Formula  Symmetry  Theory  Result
MgRuSb  P4/nmm  r2SCAN meta-GGA  ω$_{p}$ 3.70 eV; v$_{F}$,rms 4.03 ×10⁵ m/s; λ × ρ$_{0}$ 15.7 ×10⁻¹⁶ Ω m²; min. plasma freq. 2.47 eV; maximum Drude plasma frequency 4.18 eV; resistivity × MFP along the best axis 12.9 ×10⁻¹⁶ Ω m²
CrMo$_{2}$V  P4/mmm  r2SCAN meta-GGA  ω$_{p}$ 6.68 eV; v$_{F}$,rms 7.10 ×10⁵ m/s; λ × ρ$_{0}$ 8.45 ×10⁻¹⁶ Ω m²; min. plasma freq. 6.64 eV; maximum Drude plasma frequency 6.76 eV; resistivity × MFP along the best axis 8.30 ×10⁻¹⁶ Ω m²
CuPtSe$_{4}$  C2/m  r2SCAN+rVV10  ω$_{p}$ 4.30 eV; v$_{F}$,rms 5.74 ×10⁵ m/s; λ × ρ$_{0}$ 16.3 ×10⁻¹⁶ Ω m²; min. plasma freq. 2.86 eV; maximum Drude plasma frequency 5.14 eV; resistivity × MFP along the best axis 12.2 ×10⁻¹⁶ Ω m²
Hg2InBr  Cmcm  r2SCAN+rVV10  ω$_{p}$ 2.66 eV; v$_{F}$,rms 8.39 ×10⁵ m/s; λ × ρ$_{0}$ 62.9 ×10⁻¹⁶ Ω m²; min. plasma freq. 1.21 eV; maximum Drude plasma frequency 3.23 eV; resistivity × MFP along the best axis 46.0 ×10⁻¹⁶ Ω m²
LiO$_{8}$Ru$_{2}$Sr  C2/m  r2SCAN meta-GGA  ω$_{p}$ 0.70 eV; v$_{F}$,rms 0.99 ×10⁵ m/s; λ × ρ$_{0}$ 104 ×10⁻¹⁶ Ω m²; min. plasma freq. 0.50 eV; maximum Drude plasma frequency 0.89 eV; resistivity × MFP along the best axis 67.9 ×10⁻¹⁶ Ω m²
IrPtSi$_{2}$  Pmc2$_{1}$  r2SCAN meta-GGA  ω$_{p}$ 4.01 eV; v$_{F}$,rms 8.41 ×10⁵ m/s; λ × ρ$_{0}$ 26.1 ×10⁻¹⁶ Ω m²; min. plasma freq. 2.93 eV; maximum Drude plasma frequency 5.52 eV; resistivity × MFP along the best axis 14.0 ×10⁻¹⁶ Ω m²
Fe$_{3}$Ni$_{2}$Rh$_{2}$  C2/m  r2SCAN meta-GGA  ω$_{p}$ 4.70 eV; v$_{F}$,rms 3.78 ×10⁵ m/s; λ × ρ$_{0}$ 11.1 ×10⁻¹⁶ Ω m²; min. plasma freq. 4.07 eV; maximum Drude plasma frequency 5.25 eV; resistivity × MFP along the best axis 9.28 ×10⁻¹⁶ Ω m²
SiZr  Pnma  r2SCAN meta-GGA  ω$_{p}$ 2.50 eV; v$_{F}$,rms 3.94 ×10⁵ m/s; λ × ρ$_{0}$ 34.1 ×10⁻¹⁶ Ω m²; min. plasma freq. 2.16 eV; maximum Drude plasma frequency 2.67 eV; resistivity × MFP along the best axis 28.8 ×10⁻¹⁶ Ω m²
B$_{2}$CrMn$_{5}$Nb$_{2}$  P4/mbm  r2SCAN meta-GGA  ω$_{p}$ 2.95 eV; v$_{F}$,rms 2.58 ×10⁵ m/s; λ × ρ$_{0}$ 16.5 ×10⁻¹⁶ Ω m²; min. plasma freq. 1.72 eV; maximum Drude plasma frequency 4.50 eV; resistivity × MFP along the best axis 8.13 ×10⁻¹⁶ Ω m²
Co$_{2}$NiY  R-3m  r2SCAN meta-GGA  ω$_{p}$ 2.09 eV; v$_{F}$,rms 2.23 ×10⁵ m/s; λ × ρ$_{0}$ 28.1 ×10⁻¹⁶ Ω m²; min. plasma freq. 1.11 eV; maximum Drude plasma frequency 2.44 eV; resistivity × MFP along the best axis 21.4 ×10⁻¹⁶ Ω m²
WMnAl  I4mm  r2SCAN meta-GGA  ω$_{p}$ 2.67 eV; v$_{F}$,rms 3.04 ×10⁵ m/s; λ × ρ$_{0}$ 23.5 ×10⁻¹⁶ Ω m²; min. plasma freq. 2.63 eV; maximum Drude plasma frequency 2.75 eV; resistivity × MFP along the best axis 22.6 ×10⁻¹⁶ Ω m²
L12 LaTl$_{3}$  -  r2SCAN meta-GGA  ω$_{p}$ 5.58 eV; v$_{F}$,rms 7.91 ×10⁵ m/s; λ × ρ$_{0}$ 13.5 ×10⁻¹⁶ Ω m²
Al$_{8}$ScV$_{4}$  I4/mmm  r2SCAN meta-GGA  ω$_{p}$ 2.10 eV; v$_{F}$,rms 3.30 ×10⁵ m/s; λ × ρ$_{0}$ 42.3 ×10⁻¹⁶ Ω m²; min. plasma freq. 1.21 eV; maximum Drude plasma frequency 2.43 eV; resistivity × MFP along the best axis 32.9 ×10⁻¹⁶ Ω m²
AlCr$_{2}$Se$_{6}$Tl$_{3}$  C2/m  r2SCAN meta-GGA  ω$_{p}$ 0.59 eV; v$_{F}$,rms 2.67 ×10⁵ m/s; λ × ρ$_{0}$ 419 ×10⁻¹⁶ Ω m²; min. plasma freq. 0.37 eV; maximum Drude plasma frequency 0.79 eV; resistivity × MFP along the best axis 258 ×10⁻¹⁶ Ω m²
Ca$_{4}$Cu$_{3}$Pd  Pmm2  r2SCAN meta-GGA  ω$_{p}$ 4.09 eV; v$_{F}$,rms 6.09 ×10⁵ m/s; λ × ρ$_{0}$ 18.9 ×10⁻¹⁶ Ω m²; min. plasma freq. 2.94 eV; maximum Drude plasma frequency 5.18 eV; resistivity × MFP along the best axis 12.2 ×10⁻¹⁶ Ω m²
Al$_{2}$GaGe$_{2}$IrSc$_{3}$  Amm2  r2SCAN meta-GGA  ω$_{p}$ 2.78 eV; v$_{F}$,rms 4.33 ×10⁵ m/s; λ × ρ$_{0}$ 28.9 ×10⁻¹⁶ Ω m²; min. plasma freq. 2.61 eV; maximum Drude plasma frequency 3.02 eV; resistivity × MFP along the best axis 21.1 ×10⁻¹⁶ Ω m²
AuCaGa  Imm2  r2SCAN meta-GGA  ω$_{p}$ 4.05 eV; v$_{F}$,rms 5.41 ×10⁵ m/s; λ × ρ$_{0}$ 19.0 ×10⁻¹⁶ Ω m²; min. plasma freq. 2.55 eV; maximum Drude plasma frequency 5.22 eV; resistivity × MFP along the best axis 13.0 ×10⁻¹⁶ Ω m²
AuCa$_{5}$In$_{4}$  P4/mmm  r2SCAN meta-GGA  ω$_{p}$ 5.46 eV; v$_{F}$,rms 8.11 ×10⁵ m/s; λ × ρ$_{0}$ 14.3 ×10⁻¹⁶ Ω m²; min. plasma freq. 4.85 eV; maximum Drude plasma frequency 5.75 eV; resistivity × MFP along the best axis 12.9 ×10⁻¹⁶ Ω m²
HfInPdZn  F-43m  r2SCAN meta-GGA  ω$_{p}$ 5.31 eV; v$_{F}$,rms 7.71 ×10⁵ m/s; λ × ρ$_{0}$ 13.6 ×10⁻¹⁶ Ω m²
CdHo  Pm-3m  r2SCAN meta-GGA  ω$_{p}$ 4.44 eV; v$_{F}$,rms 4.90 ×10⁵ m/s; λ × ρ$_{0}$ 12.7 ×10⁻¹⁶ Ω m²
Rh$_{12}$Si$_{7}$Y$_{2}$  P-3  r2SCAN meta-GGA  ω$_{p}$ 2.46 eV; v$_{F}$,rms 3.44 ×10⁵ m/s; λ × ρ$_{0}$ 29.8 ×10⁻¹⁶ Ω m²; min. plasma freq. 2.18 eV; maximum Drude plasma frequency 2.95 eV; resistivity × MFP along the best axis 21.8 ×10⁻¹⁶ Ω m²
Ba$_{2}$GaPd$_{4}$Sb$_{3}$  P-4m2  r2SCAN meta-GGA  ω$_{p}$ 4.06 eV; v$_{F}$,rms 5.19 ×10⁵ m/s; λ × ρ$_{0}$ 16.4 ×10⁻¹⁶ Ω m²; min. plasma freq. 2.57 eV; maximum Drude plasma frequency 4.63 eV; resistivity × MFP along the best axis 12.7 ×10⁻¹⁶ Ω m²
Ni2RhSe4  P-1  r2SCAN meta-GGA  ω$_{p}$ 2.77 eV; v$_{F}$,rms 3.30 ×10⁵ m/s; λ × ρ$_{0}$ 23.1 ×10⁻¹⁶ Ω m²; min. plasma freq. 2.37 eV; maximum Drude plasma frequency 3.00 eV; resistivity × MFP along the best axis 19.6 ×10⁻¹⁶ Ω m²
GaIrMgPt  F-43m  r2SCAN meta-GGA  ω$_{p}$ 5.47 eV; v$_{F}$,rms 6.61 ×10⁵ m/s; λ × ρ$_{0}$ 14.1 ×10⁻¹⁶ Ω m²